Simulation summary

tetragonal Co5Pd3 (space group I4/mmm) by PET-OMat-S (machine-learned potential) -> bulk modulus 161 GPa
trigonal Sr2SH2 (space group P-3m1) by PBEsol -> bulk modulus 45 GPa